Simulation summary

* Si2GeSn in I212121, substitutional P impurity at the Si site (next to 2 Ge and 2 Si), on 1 of 16 sublattice sites: DFT-r2SCAN lattice constant a 5.789 Å, lattice constant b 5.786 Å, lattice constant c 11.49 Å, mean distance from the doped site to its 4 nearest neighbours 2.407 Å, change in volume per atom -0.033 %
* YSeO3F in P21/m, substitutional As impurity at the O site (3-fold site), with 8.33% arsenic: DFT-PBEsol net spin moment of the cell 1 μB, largest spin moment on one atom 0.396 μB
* RbAu2PSe4 in I222: r2SCAN+D3(BJ)-ATM volume 28.6 Å³ per atom
* SnWMoSe6 in Cm: rev-vdW-DF2 energy of formation -0.35 eV per atom
* MgCd3SeTe3 in P3m1, neutral Te-on-Cd antisite (next to 1 Se and 3 Te), supercell of 32 atoms: CAM-B3LYP theoretical widest gap near the Fermi level 3.197 eV, theoretical gap between filled and empty levels 3.197 eV
* CsTlZn2Sb2(11-20) surface in P-3m1, d_slab = 6.8 Å: vdW-DF3-opt1 (remark: doubtful: it includes the strain energy of another functional's geometry) surface energy 0.44 J/m²
* Ti2Nb3Ru5 in C2/m: DFT-PBEsol bulk modulus 247 GPa
* In2Al5P3Sb4 in Cm, neutral Al-on-P antisite (next to 1 Al and 3 In), 42-atom host supercell, chemical potentials taken from the elemental phases: PET-OMat-S (machine-learned potential) defect formation energy 2.41 eV
* TaNbMo2P4 in P3m1: PBEsol+DMFT largest lasting moment of a d shell in the paramagnet 0.115 μB, largest instantaneous moment of a d shell 1.740 μB
* Ba2SrCaSe3S in Pm: PET-MAD-S 1.6 (machine-learned potential) shear modulus (Hill average) 28.34 GPa, Young's modulus (Hill average) 70.34 GPa, highest zone-centre vibration of the computed cell 208.3 cm⁻¹, energy of mixing from Ba2SrCaSe4 and Ba2SrCaS4 in the P2/m structure 3.592 meV/atom, Poisson's ratio (Hill average) 0.241, longitudinal speed of sound in a polycrystal 4.331 km/s
* GdCuGe(11-20) surface in P63/mmc, d_slab = 4.2 Å: DFT-r2SCAN electron affinity 3.79 eV
* B3 zinc oxide, substitutional As impurity at the O site, on 1 of 16 sublattice sites: DFT-r2SCAN net spin moment of the cell 1 μB, largest spin moment on one atom 0.257 μB
* PtBiSe(001) surface in P213, d_slab = 6.4 Å: DFT-PBEsol electron affinity 4.36 eV
* Hf2S3(010) surface in C2/m, d_slab = 5.3 Å: DFT-HSE06 (remark: doubtful: it includes the strain energy of another functional's geometry) surface energy 0.62 J/m²
* Y2Ir3GaSi4 in P-4m2: rev-vdW-DF2 density of states within about 0.4 eV of the Fermi level 0.485 states/eV per atom
* Co3NiSiGe in Pmn21: MACE-MPA-0 (machine-learned potential) lowest optical phonon at the zone centre (negative if imaginary) 109.9 cm⁻¹
* La2PtPd3Al4 in P-4m2, substitutional Ni impurity at the Al site (site 2 of 3), on 1 of 16 sublattice sites: PET-OMat-S (machine-learned potential) substitution energy 1.14 eV
* Au7Zn2Ga2(010) surface in Imm2, d_slab = 18.5 Å: r2SCAN+SOC work function 4.76 eV
* Y3PdIn2Al3 in P-62m: vdW-DF3-opt2 (remark: doubtful: it includes the strain energy of another functional's geometry) energy of formation -0.67 eV per atom
* rhombohedral indium oxide, substitutional Au impurity at the In site, with 25% gold: N12 (remark: doubtful) theoretical widest gap near the Fermi level 0.456 eV [measured: undoped In2O3 (corundum (α), R-3c): optical gap 3.7 eV]
* Zr2Ti2CrN5 in I4mm: r2SCAN+rVV10 (remark: not the ground state) density of states within about 0.4 eV of the Fermi level 0.361 states/eV per atom, spin polarisation near the Fermi level 0.21 %, largest spin moment on one atom 2.587 μB
* Zr5Ti3N8 in Cmm2, neutral N vacancy (site 2 of 4), 32-atom cell: DFT-HSE06 density of states within about 0.4 eV of the Fermi level 0.310 states/eV per atom
* In2AlNP2(010) surface in Imm2, d_slab = 7.9 Å: DFT-PBEsol surface energy 0.84 J/m²
* CrAl3(0001) surface in P63/mmc, d_slab = 6.8 Å: WC (remark: doubtful: it includes the strain energy of another functional's geometry) surface energy 1.28 J/m²